At the HSE level, Ca4Cd4Si3Ge (space group I4mm, #107) shows an average volume per atom of 24 Å³ per atom.
According to GGA-PBEsol, K2PbSTe (space group P21/m, #11) has an average volume per atom of 38 Å³ per atom.
At the AM05 level, CdLaYAl (space group F-43m, #216) shows an average volume per atom of 26 Å³ per atom.
According to GGA-PBEsol, CsTlI2 (space group R3m, #160) has an average volume per atom of 47 Å³ per atom.